When CrB-type nickel monoboride is calculated with DFT (r2SCAN), the net moment is 0.00 μB per atom.
When AlMn5B6 (Pmmm) is calculated with DFT (r2SCAN), the theoretical band gap is 0.00 eV.
We ran DFT (r2SCAN) on the Ga3Pt2(01-13) surface (P-3m1) and found that its surface energy is 0.90 J/m².
When the (111) surface of ZrPt2Sn3 (Pn-3m) is calculated with RPBE, the adsorption energy of H by RPBE is -0.43 eV.